Relaxed structures from a DFT study of these cases, among others:
- the reaction 1/2 O2(g) → O(surface) on 4H-SiC(000-1), with one H on each top C atom, after adsorbing 1.0 O per nm²
- the reaction O(g) → O(surface) on 4H-SiC(000-1), with one H on each top C atom, after adsorbing 1.0 O per nm²
- the reaction H2O(g) → O(surface) + H2(g) on 4H-SiC(000-1), with one H on each top C atom, after adsorbing 1.0 O per nm²
- the removal of one surface atom as Si(g) on 4H-SiC(000-1), with one H on each top C atom, after adsorbing 1.0 O per nm²
- the removal of one surface atom as SiO(g) on 4H-SiC(000-1), with one H on each top C atom, after adsorbing 1.0 O per nm²
- the reaction 1/2 O2(g) → O(surface) on 4H-SiC(000-1), with one H on each top C atom, after adsorbing 2.0 O per nm²
- the reaction O(g) → O(surface) on 4H-SiC(000-1), with one H on each top C atom, after adsorbing 2.0 O per nm²
- the reaction H2O(g) → O(surface) + H2(g) on 4H-SiC(000-1), with one H on each top C atom, after adsorbing 2.0 O per nm²

They can include metastable forms and reference structures, such as a clean host or a free molecule. Learned potentials proposed many of the starting structures, and made any amorphous part.

The surface at one coverage (C48H24OSi48), relaxed in r2SCAN+rVV10 with the first 36 atoms held:
121
Lattice="10.6518 0 0 -5.3259 9.2248 0 0 0 30" pbc="T T F"
H 0 0 2
H 5.326 0 2
H 2.663 1.537 2
H 7.989 1.537 2
H 0 3.075 2
H 5.326 3.075 2
H -2.663 4.612 2
H 2.663 4.612 2
H 0 6.15 2
H 5.326 6.15 2
H -2.663 7.687 2
H 2.663 7.687 2
Si 0 0 3.491
Si 5.326 0 3.491
Si 2.663 1.537 3.491
Si 7.989 1.537 3.491
Si 0 3.075 3.491
Si 5.326 3.075 3.491
Si -2.663 4.612 3.491
Si 2.663 4.612 3.491
Si 0 6.15 3.491
Si 5.326 6.15 3.491
Si -2.663 7.687 3.491
Si 2.663 7.687 3.491
C 3.551 0 4.114
C 8.877 0 4.114
C 0.888 1.537 4.114
C 6.214 1.537 4.114
C -1.775 3.075 4.114
C 3.551 3.075 4.114
C 0.888 4.612 4.114
C 6.213 4.612 4.114
C -1.775 6.15 4.114
C 3.551 6.15 4.114
C -4.438 7.687 4.114
C 0.888 7.687 4.114
Si 3.551 0 6.004
Si 8.876 0 6.005
Si 0.887 1.538 6.005
Si 6.214 1.538 6.005
Si -1.775 3.075 6.005
Si 3.551 3.075 6.005
Si 0.888 4.612 6.005
Si 6.213 4.612 6.005
Si -1.775 6.149 6.005
Si 3.55 6.15 6.005
Si -4.439 7.687 6.005
Si 0.888 7.687 6.005
C -0.001 0 6.638
C 5.326 0.001 6.638
C 2.663 1.538 6.638
C 7.988 1.538 6.64
C 0 3.075 6.64
C 5.326 3.075 6.641
C -2.663 4.612 6.639
C 2.663 4.612 6.64
C 0 6.149 6.638
C 5.326 6.15 6.639
C -2.663 7.687 6.637
C 2.663 7.687 6.64
Si 5.327 0.002 8.521
Si 10.648 0 8.521
Si 2.664 1.539 8.521
Si 7.988 1.538 8.524
Si -0.001 3.075 8.524
Si 5.326 3.075 8.525
Si -2.662 4.612 8.523
Si 2.663 4.612 8.524
Si 0.001 6.147 8.521
Si 5.325 6.15 8.523
Si -2.663 7.688 8.518
Si 2.663 7.686 8.524
C 1.775 0 9.144
C -3.549 6.153 9.15
C -0.887 7.687 9.144
C 7.1 0 9.153
C 4.437 1.536 9.155
C 9.763 1.537 9.154
C 1.775 3.074 9.153
C 7.101 3.076 9.154
C -0.888 4.612 9.153
C 4.439 4.613 9.154
C 1.775 6.149 9.154
C 4.438 7.687 9.153
Si 1.761 0.003 11.029
Si 4.437 1.535 11.047
Si 9.761 1.536 11.046
Si 1.772 3.074 11.044
Si 7.101 3.075 11.047
Si -0.891 4.612 11.046
Si 4.438 4.612 11.047
Si 1.774 6.147 11.046
Si 7.096 6.142 11.037
Si -0.879 7.678 11.029
Si 4.439 7.685 11.046
Si 1.775 9.222 11.044
C 10.648 -0.001 11.641
C 2.659 1.532 11.644
C 7.985 1.536 11.641
C -0.002 3.074 11.64
C 5.324 3.073 11.642
C 2.662 4.609 11.641
C 7.987 4.612 11.642
C 0.001 6.146 11.641
C 5.326 6.149 11.642
C -2.663 7.688 11.646
C 2.662 7.685 11.64
C -0.003 9.219 11.643
H 7.987 1.535 12.742
H 2.646 1.554 12.745
H -0.003 3.075 12.741
H 5.328 3.079 12.742
H -2.667 4.63 12.742
H 2.661 4.61 12.742
H -0.013 6.156 12.741
H 5.343 6.155 12.742
H 2.663 7.685 12.741
H -5.317 9.217 12.741
H 0.02 9.217 12.744
O -2.688 7.636 13.123
H -2.264 8.441 13.443

The surface at one coverage (C48H24OSi48), relaxed in r2SCAN+rVV10 with the first 36 atoms held:
121
Lattice="10.6518 0 0 -5.3259 9.2248 0 0 0 30" pbc="T T F"
H 0 0 2
H 5.326 0 2
H 2.663 1.537 2
H 7.989 1.537 2
H 0 3.075 2
H 5.326 3.075 2
H -2.663 4.612 2
H 2.663 4.612 2
H 0 6.15 2
H 5.326 6.15 2
H -2.663 7.687 2
H 2.663 7.687 2
Si 0 0 3.491
Si 5.326 0 3.491
Si 2.663 1.537 3.491
Si 7.989 1.537 3.491
Si 0 3.075 3.491
Si 5.326 3.075 3.491
Si -2.663 4.612 3.491
Si 2.663 4.612 3.491
Si 0 6.15 3.491
Si 5.326 6.15 3.491
Si -2.663 7.687 3.491
Si 2.663 7.687 3.491
C 3.551 0 4.114
C 8.877 0 4.114
C 0.888 1.537 4.114
C 6.214 1.537 4.114
C -1.775 3.075 4.114
C 3.551 3.075 4.114
C 0.888 4.612 4.114
C 6.213 4.612 4.114
C -1.775 6.15 4.114
C 3.551 6.15 4.114
C -4.438 7.687 4.114
C 0.888 7.687 4.114
Si 8.875 0 6.005
Si 0.886 1.536 6.002
Si 6.214 1.537 6.003
Si 3.552 3.076 6.001
Si 8.874 3.076 6.005
Si 0.887 4.613 6.004
Si 6.216 4.615 6.006
Si -1.776 6.15 6.009
Si 3.553 6.152 6.005
Si -4.436 7.686 6.007
Si 0.887 7.686 6.005
Si -1.776 9.22 6.004
C 5.326 0.001 6.636
C 10.651 0 6.637
C 2.664 1.539 6.631
C 7.987 1.537 6.641
C 0 3.074 6.638
C 5.326 3.075 6.638
C -2.662 4.611 6.644
C 2.663 4.612 6.638
C 0.001 6.147 6.64
C 5.326 6.151 6.641
C -2.663 7.688 6.647
C 2.662 7.687 6.644
Si -0.001 0.004 8.519
Si 2.657 1.532 8.502
Si 7.983 1.538 8.525
Si -0.01 3.076 8.516
Si 5.328 3.08 8.517
Si 2.668 4.619 8.516
Si 7.982 4.619 8.533
Si 0 6.154 8.527
Si 5.338 6.152 8.528
Si -2.658 7.681 8.545
Si 2.665 7.687 8.529
Si 0.001 9.208 8.517
C 1.771 0.018 9.147
C 4.434 1.534 9.142
C 1.777 3.073 9.142
C 7.097 0 9.158
C 9.759 1.54 9.151
C 7.095 3.073 9.159
C -0.887 4.61 9.157
C 4.438 4.613 9.152
C 1.779 6.146 9.158
C 7.098 6.143 9.166
C -0.873 7.686 9.153
C 4.441 7.691 9.157
Si 7.073 0.002 11.047
Si 4.445 1.528 11
Si 9.76 1.529 11.038
Si 1.778 3.071 10.998
Si 7.093 3.078 11.05
Si -0.882 4.611 11.049
Si 4.447 4.624 11.038
Si 1.766 6.139 11.048
Si 4.448 7.692 11.048
Si -3.537 9.135 11.032
Si -3.517 6.22 11.098
Si -0.947 7.687 11.071
O 2.676 1.556 11.438
C 0.029 0.023 11.641
C 7.984 1.536 11.645
C 0.039 3.041 11.642
C 5.282 3.059 11.642
C 2.67 4.566 11.641
C -0.003 6.148 11.646
C 5.326 6.153 11.649
C 2.657 7.686 11.647
C 5.276 0.017 11.696
C -2.662 4.612 11.652
C -2.656 7.728 11.659
H 0.037 0.002 12.74
H 7.999 1.537 12.745
H 0.04 3.051 12.742
H 5.284 3.065 12.741
H 2.661 4.567 12.741
H -0.019 6.139 12.746
H 5.317 6.161 12.75
H 2.67 7.684 12.748
H -2.649 4.615 12.753
C 5.276 0.03 13.245
H -1.068 9.191 13.638
H 5.745 0.931 13.653
H 0.498 8.398 13.65

The surface at one coverage (C48H24O2Si48), relaxed in r2SCAN+rVV10 with the first 36 atoms held:
122
Lattice="10.6518 0 0 -5.3259 9.2248 0 0 0 30" pbc="T T F"
H 0 0 2
H 5.326 0 2
H 2.663 1.537 2
H 7.989 1.537 2
H 0 3.075 2
H 5.326 3.075 2
H -2.663 4.612 2
H 2.663 4.612 2
H 0 6.15 2
H 5.326 6.15 2
H -2.663 7.687 2
H 2.663 7.687 2
Si 0 0 3.491
Si 5.326 0 3.491
Si 2.663 1.537 3.491
Si 7.989 1.537 3.491
Si 0 3.075 3.491
Si 5.326 3.075 3.491
Si -2.663 4.612 3.491
Si 2.663 4.612 3.491
Si 0 6.15 3.491
Si 5.326 6.15 3.491
Si -2.663 7.687 3.491
Si 2.663 7.687 3.491
C 3.551 0 4.114
C 8.877 0 4.114
C 0.888 1.537 4.114
C 6.214 1.537 4.114
C -1.775 3.075 4.114
C 3.551 3.075 4.114
C 0.888 4.612 4.114
C 6.213 4.612 4.114
C -1.775 6.15 4.114
C 3.551 6.15 4.114
C -4.438 7.687 4.114
C 0.888 7.687 4.114
Si 3.555 0.002 6.008
Si 8.875 0.001 6.002
Si 0.891 1.538 6.004
Si 6.209 1.537 6.011
Si 3.554 3.073 6.007
Si 8.873 3.074 6.001
Si 0.888 4.614 6
Si 6.21 4.606 6.011
Si -1.775 6.148 6.003
Si 3.552 6.152 6.002
Si -4.437 7.686 6.002
Si 0.885 7.693 6.011
C -0.001 0 6.631
C 2.666 1.538 6.643
C 7.988 1.538 6.637
C -0.002 3.075 6.627
C 2.665 4.615 6.63
C 7.988 4.612 6.639
C 0.001 6.149 6.637
C 5.327 6.15 6.638
C -2.662 7.687 6.634
C 2.664 7.687 6.638
C 5.323 0.006 6.658
C 5.322 3.068 6.658
Si 10.648 0 8.506
Si 2.689 1.54 8.531
Si 7.986 1.537 8.52
Si -0.008 3.077 8.501
Si 2.669 4.621 8.506
Si 7.986 4.609 8.523
Si 0.003 6.149 8.517
Si 5.33 6.149 8.519
Si -2.656 7.682 8.512
Si 2.664 7.689 8.52
Si 5.312 0.024 8.562
Si 5.309 3.05 8.561
C -0.885 1.538 9.142
C 1.767 3.086 9.116
C -0.887 4.61 9.146
C 4.438 4.617 9.147
C -0.885 7.681 9.146
C 4.444 7.689 9.147
C -3.555 9.222 9.129
C 7.102 3.072 9.154
C 1.779 6.149 9.15
C -3.546 6.152 9.153
C 1.783 9.224 9.151
C 4.418 1.537 9.26
Si 1.76 0.01 10.984
Si 9.761 1.537 11.029
Si 1.748 3.088 10.964
Si 7.098 3.073 11.04
Si -0.877 4.605 11.035
Si 4.457 4.612 11.03
Si 1.79 6.13 11.041
Si -3.532 6.17 11.043
Si -0.856 7.678 11.026
Si 4.466 7.684 11.036
Si 1.808 9.204 11.036
Si 4.425 1.499 11.364
O 2.504 1.569 11.368
C 0.029 0.021 11.631
C 8 1.535 11.639
C 0.023 3.055 11.625
C -2.648 4.62 11.64
C 2.677 4.552 11.629
C 0.013 6.129 11.636
C 5.347 6.154 11.637
C 2.704 7.662 11.638
C -2.638 7.756 11.633
C 5.337 3.11 11.665
C 0.078 9.141 11.655
H 0.043 0.016 12.731
H 8.012 1.537 12.739
H 0.048 3.062 12.724
H 2.661 4.537 12.728
H -2.648 4.613 12.741
H 0.004 6.135 12.736
H 5.336 6.151 12.737
H 2.694 7.675 12.739
H -2.652 7.769 12.732
H 5.388 3.219 12.757
O 4.136 1.134 13.085
C 5.143 0.143 13.157
H 6.037 0.506 13.696
H -0.543 8.48 13.701

The surface at one coverage (C48H24O6Si48), relaxed in r2SCAN+rVV10 with the first 36 atoms held:
126
Lattice="10.6518 0 0 -5.3259 9.2248 0 0 0 30" pbc="T T F"
H 0 0 2
H 5.326 0 2
H 2.663 1.537 2
H 7.989 1.537 2
H 0 3.075 2
H 5.326 3.075 2
H -2.663 4.612 2
H 2.663 4.612 2
H 0 6.15 2
H 5.326 6.15 2
H -2.663 7.687 2
H 2.663 7.687 2
Si 0 0 3.491
Si 5.326 0 3.491
Si 2.663 1.537 3.491
Si 7.989 1.537 3.491
Si 0 3.075 3.491
Si 5.326 3.075 3.491
Si -2.663 4.612 3.491
Si 2.663 4.612 3.491
Si 0 6.15 3.491
Si 5.326 6.15 3.491
Si -2.663 7.687 3.491
Si 2.663 7.687 3.491
C 3.551 0 4.114
C 8.877 0 4.114
C 0.888 1.537 4.114
C 6.214 1.537 4.114
C -1.775 3.075 4.114
C 3.551 3.075 4.114
C 0.888 4.612 4.114
C 6.213 4.612 4.114
C -1.775 6.15 4.114
C 3.551 6.15 4.114
C -4.438 7.687 4.114
C 0.888 7.687 4.114
Si 3.554 0.004 6.003
Si 0.893 1.536 6.004
Si 6.21 1.539 6.005
Si 3.551 3.078 6.013
Si 8.875 3.073 5.997
Si 0.891 4.616 6.003
Si 6.21 4.607 6.007
Si -1.77 6.149 6.004
Si 3.547 6.151 6.005
Si 0.888 7.691 6.013
Si 6.212 7.685 5.997
Si 3.547 9.219 6.007
C 0.001 -0.001 6.63
C 5.323 0.008 6.649
C 2.67 1.536 6.647
C 7.989 1.537 6.63
C -0.001 3.075 6.624
C -2.662 4.612 6.63
C 2.66 4.621 6.649
C 0.007 6.149 6.647
C 5.326 6.149 6.63
C -2.664 7.688 6.624
C 5.322 3.068 6.656
C 2.659 7.681 6.656
Si 5.319 0.031 8.542
Si 2.693 1.533 8.535
Si 7.989 1.537 8.507
Si -0.005 3.072 8.494
Si 2.656 4.643 8.542
Si 7.987 4.61 8.505
Si 0.03 6.146 8.535
Si 5.326 6.149 8.507
Si -2.668 7.684 8.494
Si 5.324 9.222 8.505
Si 5.313 3.053 8.557
Si 2.651 7.666 8.557
C 7.104 0.006 9.14
C -0.885 1.537 9.133
C 1.771 3.078 9.112
C 7.11 3.075 9.137
C -0.889 4.606 9.14
C 4.441 4.618 9.14
C -3.548 6.149 9.133
C -0.892 7.69 9.112
C 4.447 7.688 9.137
C -3.552 9.218 9.14
C 4.434 1.534 9.27
C 1.771 6.146 9.27
Si 1.766 3.078 10.949
Si -0.897 7.69 10.949
Si 7.122 0.004 11.013
Si -0.884 1.548 11.017
Si 7.122 3.086 11.015
Si -0.893 4.602 11.01
Si 4.459 4.616 11.013
Si -3.547 6.16 11.017
Si 4.459 7.698 11.015
Si -3.556 9.215 11.01
O 2.565 1.548 11.343
O -0.098 6.16 11.343
Si 4.43 1.52 11.369
Si 1.767 6.133 11.369
C 0.031 0.03 11.626
C 7.999 1.548 11.625
C 0.042 3.09 11.611
C 5.368 3.118 11.648
C -2.632 4.643 11.626
C 5.336 6.161 11.625
C -2.621 7.702 11.611
C 2.705 7.73 11.648
C 2.698 4.5 11.659
C 0.035 9.112 11.659
H 0.049 0.024 12.723
H 7.997 1.55 12.725
H 0.047 3.098 12.707
H 5.443 3.254 12.733
H 2.765 4.359 12.744
H -2.614 4.636 12.723
H 5.334 6.162 12.725
H -2.616 7.711 12.707
H 2.78 7.866 12.733
H 0.102 8.972 12.744
O 4.099 1.594 13.279
O 1.436 6.206 13.279
O 2.204 0.462 13.783
O -0.459 5.074 13.783
C 3.184 1.137 14.07
C 0.52 5.75 14.07
H 3.364 1.427 15.122
H 0.701 6.04 15.122

The surface at one coverage (C48H24O6Si48), relaxed in r2SCAN+rVV10 with the first 36 atoms held:
126
Lattice="10.6518 0 0 -5.3259 9.2248 0 0 0 30" pbc="T T F"
H 0 0 2
H 5.326 0 2
H 2.663 1.537 2
H 7.989 1.537 2
H 0 3.075 2
H 5.326 3.075 2
H -2.663 4.612 2
H 2.663 4.612 2
H 0 6.15 2
H 5.326 6.15 2
H -2.663 7.687 2
H 2.663 7.687 2
Si 0 0 3.491
Si 5.326 0 3.491
Si 2.663 1.537 3.491
Si 7.989 1.537 3.491
Si 0 3.075 3.491
Si 5.326 3.075 3.491
Si -2.663 4.612 3.491
Si 2.663 4.612 3.491
Si 0 6.15 3.491
Si 5.326 6.15 3.491
Si -2.663 7.687 3.491
Si 2.663 7.687 3.491
C 3.551 0 4.114
C 8.877 0 4.114
C 0.888 1.537 4.114
C 6.214 1.537 4.114
C -1.775 3.075 4.114
C 3.551 3.075 4.114
C 0.888 4.612 4.114
C 6.213 4.612 4.114
C -1.775 6.15 4.114
C 3.551 6.15 4.114
C -4.438 7.687 4.114
C 0.888 7.687 4.114
Si 8.881 0 6.003
Si 0.89 1.528 6.006
Si 6.212 1.537 6.003
Si -1.776 3.076 6.009
Si 3.549 3.072 6
Si 0.887 4.61 6.006
Si 6.216 4.618 6.005
Si -1.778 6.154 6.004
Si 3.553 6.151 6.007
Si -4.433 7.695 6.008
Si 0.885 7.685 6.004
Si -1.785 9.222 6.005
C 10.64 -0.001 6.635
C 2.67 1.549 6.63
C 7.985 1.537 6.64
C 0.003 3.071 6.646
C 5.327 3.08 6.634
C -2.662 4.616 6.649
C 2.664 4.61 6.642
C -0.001 6.146 6.644
C 5.329 6.153 6.646
C -2.656 7.676 6.636
C 2.658 7.687 6.639
C -0.003 9.223 6.64
Si 2.628 1.473 8.523
Si 7.989 1.537 8.517
Si -0.003 3.056 8.525
Si 5.329 3.09 8.504
Si -2.665 4.629 8.534
Si 2.668 4.606 8.518
Si -0.005 6.144 8.523
Si 5.333 6.168 8.528
Si -2.696 7.742 8.541
Si 2.664 7.687 8.517
Si -5.265 9.222 8.54
Si -0.006 9.215 8.514
C 1.778 0 9.106
C 4.439 1.547 9.131
C 9.758 1.527 9.153
C 1.786 3.056 9.166
C 7.099 3.081 9.153
C -0.883 4.599 9.165
C 4.442 4.621 9.154
C 1.775 6.141 9.153
C -3.545 6.172 9.183
C -0.894 7.683 9.161
C 4.429 7.693 9.151
C 1.764 9.224 9.158
Si 7.082 0.002 11.04
Si 9.735 1.462 11.016
Si 4.507 1.577 10.954
Si 1.773 3.044 11.012
Si 7.104 3.097 11.036
Si -0.881 4.571 11.047
Si 4.445 4.651 11.035
Si 1.771 6.12 11.034
Si -0.881 7.669 11.026
Si 4.4 7.731 11.014
Si -3.563 6.236 11.07
O 4.983 9.206 11.538
C 7.972 1.545 11.64
O 2.798 1.589 11.579
C 5.313 3.097 11.637
C 2.667 4.555 11.647
C 0.007 6.117 11.645
C 2.631 7.672 11.642
C 5.277 0.026 11.674
C 0.037 2.949 11.664
C -2.667 4.642 11.652
C 5.309 6.225 11.655
C -2.584 7.67 11.883
Si 2.572 0.161 12.555
H 8.014 1.553 12.739
H 5.299 3.07 12.736
H 2.662 4.57 12.747
H 0.01 6.119 12.744
H 2.669 7.664 12.742
H 0.023 2.969 12.762
H 7.983 4.617 12.754
H 5.297 6.231 12.754
H -2.328 7.194 12.852
C 5.166 0.064 13.204
O 1.317 0.7 13.504
O 3.817 0.329 13.617
H 5.788 0.855 13.639
H 0.158 8.34 13.655
C -4.875 9.165 14.152
O 5.862 7.978 14.348
O 10.1 0.713 14.605
H 9.512 0.121 15.09

The surface at one coverage (C48H24O12Si48), relaxed in r2SCAN+rVV10 with the first 36 atoms held:
132
Lattice="10.6518 0 0 -5.3259 9.2248 0 0 0 30" pbc="T T F"
H 0 0 2
H 5.326 0 2
H 2.663 1.537 2
H 7.989 1.537 2
H 0 3.075 2
H 5.326 3.075 2
H -2.663 4.612 2
H 2.663 4.612 2
H 0 6.15 2
H 5.326 6.15 2
H -2.663 7.687 2
H 2.663 7.687 2
Si 0 0 3.491
Si 5.326 0 3.491
Si 2.663 1.537 3.491
Si 7.989 1.537 3.491
Si 0 3.075 3.491
Si 5.326 3.075 3.491
Si -2.663 4.612 3.491
Si 2.663 4.612 3.491
Si 0 6.15 3.491
Si 5.326 6.15 3.491
Si -2.663 7.687 3.491
Si 2.663 7.687 3.491
C 3.551 0 4.114
C 8.877 0 4.114
C 0.888 1.537 4.114
C 6.214 1.537 4.114
C -1.775 3.075 4.114
C 3.551 3.075 4.114
C 0.888 4.612 4.114
C 6.213 4.612 4.114
C -1.775 6.15 4.114
C 3.551 6.15 4.114
C -4.438 7.687 4.114
C 0.888 7.687 4.114
C 3.551 0 5.744
C 8.877 0 5.744
C 0.888 1.537 5.744
C 6.214 1.537 5.744
C -1.775 3.075 5.744
C 3.551 3.075 5.744
C 0.888 4.612 5.744
C 6.214 4.612 5.744
C -1.775 6.15 5.744
C 3.551 6.15 5.744
C -4.438 7.687 5.744
C 0.888 7.687 5.744
Si 1.775 0 6.397
Si 7.101 0 6.397
Si -0.888 1.537 6.397
Si 4.438 1.537 6.397
Si 1.775 3.075 6.397
Si 7.101 3.075 6.397
Si -0.888 4.612 6.397
Si 4.438 4.612 6.397
Si -3.551 6.15 6.397
Si 1.775 6.15 6.397
Si -0.888 7.687 6.397
Si 4.438 7.687 6.397
C 1.775 0 8.287
C 7.101 0 8.287
C -0.888 1.537 8.287
C 4.438 1.537 8.287
C 1.775 3.075 8.287
C 7.101 3.075 8.287
C -0.888 4.612 8.287
C 4.438 4.612 8.287
C -3.551 6.15 8.287
C 1.775 6.15 8.287
C -0.888 7.687 8.287
C 4.438 7.687 8.287
Si 3.551 0 8.895
Si 8.877 0 8.895
Si 0.888 1.537 8.895
Si 6.214 1.537 8.895
Si -1.775 3.075 8.895
Si 3.551 3.075 8.895
Si 0.888 4.612 8.895
Si 6.214 4.612 8.895
Si -1.775 6.15 8.895
Si 3.551 6.15 8.895
Si -4.438 7.687 8.895
Si 0.888 7.687 8.895
O 3.551 0 10.518
O 8.877 0 10.518
O 0.888 1.537 10.518
O 6.214 1.537 10.518
O -1.775 3.075 10.518
O 3.551 3.075 10.518
O 0.888 4.612 10.518
O 6.214 4.612 10.518
O -1.775 6.15 10.518
O 3.551 6.15 10.518
O -4.438 7.687 10.518
O 0.888 7.687 10.518
Si 3.551 0 12.143
Si 8.877 0 12.143
Si 0.888 1.537 12.143
Si 6.214 1.537 12.143
Si -1.775 3.075 12.143
Si 3.551 3.075 12.143
Si 0.888 4.612 12.143
Si 6.214 4.612 12.143
Si -1.775 6.15 12.143
Si 3.551 6.15 12.143
Si -4.438 7.687 12.143
Si 0.888 7.687 12.143
C 1.775 0 12.713
C 7.101 0 12.713
C -0.888 1.537 12.713
C 4.438 1.537 12.713
C 1.775 3.075 12.713
C 7.101 3.075 12.713
C -0.888 4.612 12.713
C 4.438 4.612 12.713
C -3.551 6.15 12.713
C 1.775 6.15 12.713
C -0.888 7.687 12.713
C 4.438 7.687 12.713
H 1.775 0 13.814
H 7.101 0 13.814
H -0.888 1.537 13.814
H 4.438 1.537 13.814
H 1.775 3.075 13.814
H 7.101 3.075 13.814
H -0.888 4.612 13.814
H 4.438 4.612 13.814
H -3.551 6.15 13.814
H 1.775 6.15 13.814
H -0.888 7.687 13.814
H 4.438 7.687 13.814

The surface at one coverage (C48H24O24Si48), relaxed in r2SCAN+rVV10 with the first 36 atoms held:
144
Lattice="10.6518 0 0 -5.3259 9.2248 0 0 0 30" pbc="T T F"
H 0 0 2
H 5.326 0 2
H 2.663 1.537 2
H 7.989 1.537 2
H 0 3.075 2
H 5.326 3.075 2
H -2.663 4.612 2
H 2.663 4.612 2
H 0 6.15 2
H 5.326 6.15 2
H -2.663 7.687 2
H 2.663 7.687 2
Si 0 0 3.491
Si 5.326 0 3.491
Si 2.663 1.537 3.491
Si 7.989 1.537 3.491
Si 0 3.075 3.491
Si 5.326 3.075 3.491
Si -2.663 4.612 3.491
Si 2.663 4.612 3.491
Si 0 6.15 3.491
Si 5.326 6.15 3.491
Si -2.663 7.687 3.491
Si 2.663 7.687 3.491
C 3.551 0 4.114
C 8.877 0 4.114
C 0.888 1.537 4.114
C 6.214 1.537 4.114
C -1.775 3.075 4.114
C 3.551 3.075 4.114
C 0.888 4.612 4.114
C 6.213 4.612 4.114
C -1.775 6.15 4.114
C 3.551 6.15 4.114
C -4.438 7.687 4.114
C 0.888 7.687 4.114
Si 3.55 0 6.005
Si 8.876 0 6.005
Si 0.888 1.537 6.005
Si 6.214 1.537 6.005
Si -1.776 3.075 6.005
Si 3.55 3.075 6.005
Si 0.888 4.612 6.005
Si 6.214 4.612 6.005
Si -1.775 6.15 6.005
Si 3.55 6.15 6.005
Si -4.438 7.687 6.005
Si 0.888 7.687 6.005
C 0 0 6.638
C 5.326 0 6.638
C 2.663 1.537 6.642
C 7.989 1.537 6.642
C 0 3.075 6.638
C 5.326 3.075 6.638
C -2.663 4.612 6.642
C 2.663 4.612 6.642
C 0 6.149 6.638
C 5.326 6.149 6.638
C -2.663 7.687 6.642
C 2.663 7.687 6.642
Si 0 0 8.52
Si 5.326 0 8.521
Si 2.664 1.537 8.528
Si 7.99 1.537 8.528
Si -0.001 3.075 8.52
Si 5.325 3.075 8.52
Si -2.662 4.612 8.528
Si 2.664 4.612 8.528
Si 0 6.149 8.52
Si 5.326 6.149 8.52
Si -2.662 7.687 8.527
Si 2.664 7.687 8.528
C 1.774 -0.001 9.112
C 7.1 -0.001 9.112
C -0.885 1.537 9.114
C 4.441 1.537 9.114
C 1.774 3.074 9.11
C 7.099 3.074 9.11
C -0.885 4.612 9.114
C 4.441 4.612 9.114
C 1.774 6.149 9.112
C 7.1 6.149 9.112
C -0.884 7.687 9.112
C 4.441 7.687 9.112
H 1.758 0.001 10.212
H 7.084 0.001 10.212
H -0.883 1.54 10.216
H 4.443 1.54 10.216
H 1.758 3.074 10.21
H 7.084 3.074 10.21
H -0.882 4.609 10.215
H 4.444 4.609 10.215
H 1.758 6.148 10.212
H 7.084 6.148 10.212
H -0.885 7.686 10.214
H 4.441 7.686 10.214
O 2.76 1.553 12.275
O 8.086 1.553 12.275
O -2.559 4.612 12.277
O 2.767 4.611 12.277
O -2.437 7.694 12.281
O 2.889 7.694 12.28
Si 2.954 0.019 12.972
Si 8.28 0.019 12.971
Si 2.624 3.082 12.993
Si 7.95 3.083 12.993
Si -2.367 6.146 12.974
Si 2.959 6.145 12.974
O 4.462 0.103 13.572
O 9.789 0.103 13.57
O 1.115 3.087 13.607
O 6.441 3.089 13.606
O -0.856 6.067 13.57
O 4.47 6.067 13.568
O -1.512 3.077 14.094
O 3.814 3.076 14.094
O -3.564 6.199 14.066
O 1.762 6.199 14.065
O -3.571 9.186 14.059
O 1.756 9.186 14.058
Si 0.279 0.018 14.73
Si 5.606 0.018 14.731
Si 0.284 6.147 14.734
Si 5.609 6.147 14.734
Si -0.034 3.082 14.771
Si 5.292 3.082 14.771
C 0.155 1.54 15.745
C 5.483 1.541 15.745
C 0.146 4.624 15.745
C 5.471 4.624 15.745
C 0.035 7.696 15.687
C 5.358 7.695 15.686
C -0.708 7.707 16.764
C 4.607 7.706 16.757
C 0.447 1.49 17.017
C 5.788 1.494 17.014
C 0.304 4.677 17.041
C 5.618 4.678 17.041
O -1.346 7.72 17.727
O 3.961 7.718 17.715
O 0.692 1.426 18.145
O 6.045 1.432 18.139
O 0.436 4.742 18.187
O 5.74 4.745 18.189
